Simulation summary

| Crystal | Symmetry | System | Method | Remark | Result |
|---|---|---|---|---|---|
| Cd2Zn2Se2TeS | P1 | - | PBEsol | doubtful | low-frequency dielectric constant 11.2 |
| AlCuW2 | Pmmm | - | r²SCAN+SOC | doubtful | mean Fermi velocity ⟨vF⟩ 4.389 10⁵ m/s |
| Ti2CaSrN4 | P4mm | - | HSE06 | - | computed bandgap energy 1.90 eV |
| Sn2ZrSr2BaO9 | P3m1 | - | GW (G0W0@r²SCAN) | - | computed direct gap Eg,dir 5.426 eV |
| Rb3KBr2Cl2F4 | Amm2 | - | PBEsol | - | average high-frequency dielectric constant 2.740; directionally averaged long-wavelength refractive index 1.655 |
| PbTa2 | I4/mmm | -1.2% biaxial strain in the (110) plane | LDA | - | average volume per atom 18.9 Å3/atom |
| F | P63/m | - | LDA | - | lowest optical-branch frequency at the BZ center (negative for an imaginary mode) -117.9 cm^-1 |
| PbGaO3 | P-31m | on the lattice of AlPbO3 | PBEsol | without LO-TO splitting | highest optical phonon frequency at Γ 680 cm^-1 |